Calculated properties

When Cr2Mn3H5 [I4/mmm] (double counting: fixed, bands: r2scan, kelvin: 600) is calculated with r2SCAN+DMFT at 600 K with a fixed double counting, paramagnetic, the paramagnet's gap by DMFT is 0.0 eV, the paramagnet's largest lasting local moment along one axis by DMFT is 1.15 μB and the largest instantaneous local moment along one axis by DMFT is 2.31 μB.
We ran PBEsol+DMFT at 600 K with J = 0.7 eV and a fixed double counting, paramagnetic on Fe2PdSb6 [Pnnm] (j: 0.7, double counting: fixed, kelvin: 600) and found that its paramagnet's gap by DMFT is 0.0 eV, its mass enhancement by DMFT is 2.10, its electronic heat capacity coefficient γ by DMFT, per formula unit is 32.1 mJ/(mol K²), its paramagnet's largest lasting local moment along one axis by DMFT is 0.63 μB and its largest instantaneous local moment along one axis by DMFT is 1.71 μB.
When Mn3NiSi4 [P21] (double counting: fixed, bands: pbesol, kelvin: 600) is calculated with PBEsol+DMFT at 600 K with a fixed double counting, paramagnetic, the paramagnet's gap by DMFT is 0.0 eV, the mass enhancement by DMFT is 1.86, the electronic heat capacity coefficient γ by DMFT, per formula unit is 37.5 mJ/(mol K²), the paramagnet's largest lasting local moment along one axis by DMFT is 0.82 μB and the largest instantaneous local moment along one axis by DMFT is 2.04 μB.
When NaMnAs [P4/nmm] (double counting: following, kelvin: 600) is calculated with PBEsol+DMFT at 600 K, paramagnetic, the paramagnet's gap by DMFT is 0.7 eV, the paramagnet's largest lasting local moment along one axis by DMFT is 4.56 μB and the largest instantaneous local moment along one axis by DMFT is 4.61 μB.
We ran r2SCAN+DMFT at 600 K with a fixed double counting, paramagnetic on PdVSe4 [R-3m] (double counting: fixed, bands: r2scan, kelvin: 600) and found that its paramagnet's gap by DMFT is 0.0 eV, its paramagnet's largest lasting local moment along one axis by DMFT is 0.88 μB and its largest instantaneous local moment along one axis by DMFT is 1.93 μB.
When antiperovskite MgCo3C (double counting: fixed, bands: pbesol, kelvin: 600) is calculated with PBEsol+DMFT at 600 K with a fixed double counting, paramagnetic, the paramagnet's gap by DMFT is 0.0 eV, the mass enhancement by DMFT is 1.92, the electronic heat capacity coefficient γ by DMFT, per formula unit is 21.7 mJ/(mol K²), the paramagnet's largest lasting local moment along one axis by DMFT is 0.35 μB and the largest instantaneous local moment along one axis by DMFT is 1.42 μB.
We ran PBEsol+DMFT at 600 K with a fixed double counting, paramagnetic on VRhBi [F-43m] (double counting: fixed, kelvin: 600) and found that its paramagnet's gap by DMFT is 0.0 eV, its mass enhancement by DMFT is 2.60, its electronic heat capacity coefficient γ by DMFT, per formula unit is 39.6 mJ/(mol K²), its paramagnet's largest lasting local moment along one axis by DMFT is 1.60 μB and its largest instantaneous local moment along one axis by DMFT is 2.40 μB.
When Ti3VFe4Sb4 [I-42m] is calculated with PBEsol+DMFT at 600 K with a fixed double counting, paramagnetic, the paramagnet's gap by DMFT is 0.0 eV, the mass enhancement by DMFT is 1.85, the electronic heat capacity coefficient γ by DMFT, per formula unit is 95.1 mJ/(mol K²), the largest instantaneous local moment along one axis by DMFT is 1.91 μB and the paramagnet's largest lasting local moment along one axis by DMFT is 0.80 μB.
We ran PBEsol+DMFT at 600 K with a fixed double counting, paramagnetic on Fe2CoNi [P4/mmm] (double counting: fixed, bands: pbesol, kelvin: 600) and found that its paramagnet's gap by DMFT is 0.0 eV, its paramagnet's largest lasting local moment along one axis by DMFT is 2.43 μB and its largest instantaneous local moment along one axis by DMFT is 2.69 μB.
When Sc3Co2Pd4Sn3 [I4/mmm] (double counting: fixed, bands: r2scan, kelvin: 600) is calculated with r2SCAN+DMFT at 600 K with a fixed double counting, paramagnetic, the paramagnet's gap by DMFT is 0.0 eV, the paramagnet's largest lasting local moment along one axis by DMFT is 0.68 μB and the largest instantaneous local moment along one axis by DMFT is 1.47 μB.
When Th2FeRuC2H2 [Pmmm] (double counting: fixed, bands: r2scan, kelvin: 600) is calculated with r2SCAN+DMFT at 600 K with a fixed double counting, paramagnetic, the paramagnet's gap by DMFT is 0.0 eV, the paramagnet's largest lasting local moment along one axis by DMFT is 0.85 μB and the largest instantaneous local moment along one axis by DMFT is 1.93 μB.
When Hf3V2C2 [I4/mmm] (double counting: fixed, bands: pbesol, kelvin: 600) is calculated with PBEsol+DMFT at 600 K with a fixed double counting, paramagnetic, the paramagnet's gap by DMFT is 0.0 eV, the mass enhancement by DMFT is 1.42, the electronic heat capacity coefficient γ by DMFT, per formula unit is 25.5 mJ/(mol K²), the paramagnet's largest lasting local moment along one axis by DMFT is 0.64 μB and the largest instantaneous local moment along one axis by DMFT is 1.98 μB.
When Sc3Co4Pd2In3 [I4/mmm] (double counting: fixed, bands: r2scan, kelvin: 600) is calculated with r2SCAN+DMFT at 600 K with a fixed double counting, paramagnetic, the paramagnet's gap by DMFT is 0.0 eV, the paramagnet's largest lasting local moment along one axis by DMFT is 0.50 μB and the largest instantaneous local moment along one axis by DMFT is 1.46 μB.
When MnCr2VTe6 [R-3] (double counting: fixed, kelvin: 600) is calculated with r2SCAN+DMFT at 600 K with a fixed double counting, paramagnetic, the paramagnet's gap by DMFT is 0.0 eV, the paramagnet's largest lasting local moment along one axis by DMFT is 3.78 μB and the largest instantaneous local moment along one axis by DMFT is 3.92 μB.
We ran PBEsol+DMFT at 600 K, paramagnetic on Li4HgNiO3 [P4/mmm] (double counting: following, bands: pbesol, kelvin: 600) and found that its paramagnet's gap by DMFT is 0.0 eV, its mass enhancement by DMFT is 1.14, its electronic heat capacity coefficient γ by DMFT, per formula unit is 1.8 mJ/(mol K²), its paramagnet's largest lasting local moment along one axis by DMFT is 0.07 μB and its largest instantaneous local moment along one axis by DMFT is 0.98 μB.
When Zr2Nb2C3 [C2/m] is calculated with r2SCAN+DMFT at 600 K with a fixed double counting, paramagnetic, the paramagnet's gap by DMFT is 0.0 eV, the mass enhancement by DMFT is 1.05, the electronic heat capacity coefficient γ by DMFT, per formula unit is 5.1 mJ/(mol K²), the largest instantaneous local moment along one axis by DMFT is 1.66 μB and the paramagnet's largest lasting local moment along one axis by DMFT is 0.08 μB.
We ran r2SCAN+DMFT at 600 K with a fixed double counting, paramagnetic on Ta6Co6Si [P63/mmc] and found that its paramagnet's gap by DMFT is 0.0 eV, its mass enhancement by DMFT is 1.20, its electronic heat capacity coefficient γ by DMFT, per formula unit is 25.9 mJ/(mol K²), its largest instantaneous local moment along one axis by DMFT is 1.41 μB and its paramagnet's largest lasting local moment along one axis by DMFT is 0.10 μB.
We ran r2SCAN+DMFT at 600 K with a fixed double counting, paramagnetic on Co7Ge2 [Im-3m] (double counting: fixed, bands: r2scan, kelvin: 600) and found that its paramagnet's gap by DMFT is 0.0 eV, its paramagnet's largest lasting local moment along one axis by DMFT is 0.97 μB and its largest instantaneous local moment along one axis by DMFT is 1.61 μB.
When Rb2Ti2C9S4 [P-3m1] (double counting: fixed, bands: r2scan, kelvin: 600) is calculated with r2SCAN+DMFT at 600 K with a fixed double counting, paramagnetic, the paramagnet's gap by DMFT is 0.0 eV, the paramagnet's largest lasting local moment along one axis by DMFT is 0.47 μB and the largest instantaneous local moment along one axis by DMFT is 1.50 μB.
We ran r2SCAN+DMFT at 600 K with a fixed double counting, paramagnetic on Fe4CoNi3 [Im-3m] (double counting: fixed, bands: r2scan, kelvin: 600) and found that its paramagnet's gap by DMFT is 0.0 eV, its paramagnet's largest lasting local moment along one axis by DMFT is 2.40 μB and its largest instantaneous local moment along one axis by DMFT is 2.67 μB.
We ran r2SCAN+DMFT at 600 K with a fixed double counting, paramagnetic on Mn2AlC [R-3m] (double counting: fixed, bands: r2scan, kelvin: 600) and found that its paramagnet's gap by DMFT is 0.0 eV, its paramagnet's largest lasting local moment along one axis by DMFT is 0.80 μB and its largest instantaneous local moment along one axis by DMFT is 2.11 μB.
When HfMoCo4Zn2 [P4/mmm] (double counting: fixed, bands: pbesol, kelvin: 600) is calculated with PBEsol+DMFT at 600 K with a fixed double counting, paramagnetic, the paramagnet's gap by DMFT is 0.0 eV, the mass enhancement by DMFT is 1.72, the electronic heat capacity coefficient γ by DMFT, per formula unit is 42.2 mJ/(mol K²), the paramagnet's largest lasting local moment along one axis by DMFT is 0.42 μB and the largest instantaneous local moment along one axis by DMFT is 1.75 μB.
We ran PBEsol+DMFT at 600 K with J = 0.1 eV, paramagnetic on TlTcO3 [Pm-3m] (j: 0.1, double counting: following, bands: pbesol, kelvin: 600) and found that its paramagnet's gap by DMFT is 0.0 eV, its mass enhancement by DMFT is 1.22, its electronic heat capacity coefficient γ by DMFT, per formula unit is 6.8 mJ/(mol K²), its paramagnet's largest lasting local moment along one axis by DMFT is 0.19 μB and its largest instantaneous local moment along one axis by DMFT is 1.59 μB.
In the lab, CrTe (B8_1 (NiAs type), P63/mmc) shows a band gap of 0 eV (metallic, no gap). When NiAs-type CrTe (double counting: fixed, kelvin: 600) is calculated with r2SCAN+DMFT at 600 K with a fixed double counting, paramagnetic, the paramagnet's gap by DMFT is 0.0 eV, the paramagnet's largest lasting local moment along one axis by DMFT is 4.01 μB and the largest instantaneous local moment along one axis by DMFT is 4.14 μB.